formula & space group & system & functional & remark & change in work of separation per H solute atom vs. the undoped crystal, without surface relaxation [eV] & peak cohesive stress in unrelaxed cleavage, approximated by the stress at r2SCAN's peak-stress opening [GPa] & relative change in cohesive strength vs. the pure crystal (estimated at the r2SCAN peak-stress separation) [%] \\
\hline
molybdenum & Im-3m, #229 & decohesion at a (100) layer of interstitial hydrogen atoms, hydrogen sheet concentration 2.52/nm², equivalent to 1 in every 4 primitive planar cells, neutral supercell, split at an interlayer distance of 1.58 Å & r2SCAN+rVV10 on r2SCAN geometries & not checked against measurements; r2SCAN probably overstates the clean faces' magnetism & -1.67 & 41.7 & -6.6 \\